Formula  Symmetry  Case  Functional  Remark  Result
reaction (CH3)2NNH2* → N(CH3)2* + NH2* on Rh(111) precovered with 2.5 Me-amd per nm²  -  1.57 nm² cell, Me-amd: N,N'-dimethylacetamidinate  RPBE//rev-vdW-DF2  the clean surface's cell may differ in width  energy of the transition state less that on the clean surface, both relative to the gas 1.54 eV
TiO2  P42/mnm  (001) surface, rutile-type structure, 17.7 Å slab, relaxed in the 1×1 cell, cut between atomic planes 1.48 Å apart, with Ti and O outermost on both sides, for the Ti atom 0.33 Å below the outermost atom  r2SCAN meta-GGA  may depend on the slab's thickness  outward displacement from the bulk site -0.24 Å; lateral displacement from the bulk site 0.00 Å; Bader charge 2.22 e; shortest Ti-O distance 1.777 Å